(001) BaRh₂Ge₂ surface [#139] by PBEsol -> E_surf 0.83 J m⁻²
In₂Ga₂SiTe₄ [#5], temperature: 600, bands: hse06, carriers: electrons, doping: 19 by perturbation theory (r²SCAN) -> AMSET input high-frequency relative permittivity 10.0
CuTi₃S₆ [#148] by HSE06 -> formation energy -1.32 eV per atom
ZrNbO₃N [#2] by r²SCAN -> formation energy -2.83 eV per atom
double perovskite Sr₂ScSbO₆ [#14] by r²SCAN -> mean atomic volume 13.0 Å^3/atom
SrLaAgTe₃ [#62] by r²SCAN+rVV10 -> formation energy -1.49 eV per atom
LuHfN2 [P4/mmm] by phonons alone in r²SCAN, at 300 K -> electronic mean free path ℓ at T = 300 K calculated with r²SCAN 9.0 nm
Co2Ti10CN4I3 [P-4m2] by r²SCAN (remark: the magnetic order is undecided) -> largest atomic magnetic moment 1.65 Bohr magnetons, saturation magnetisation μ_0M_s 0.07 T, spin polarization ratio at the Fermi energy (absolute value) 5 %, energy of the lowest non-ferromagnetic order relative to the ferromagnetic state 0.0 meV per magnetic atom